compound	space group	functional	result
monoclinic TlInCl4	#13	HSEsol	calculated E_g (direct) 3.95 eV; ρ 4.17 g/cm^3; signed distance to the hull of all other phases (positive above) 34 meV atom⁻¹
cubic Cs2MgCdBr6	#225	HSE06 hybrid DFT	calculated E_g (direct) 2.86 eV
orthorhombic AgTaS3	#63	HSE06 hybrid DFT	calculated E_g (direct) 0.81 eV
LuBiTe2S	Pnma	HSE06 hybrid DFT	calculated E_g (direct) 1.77 eV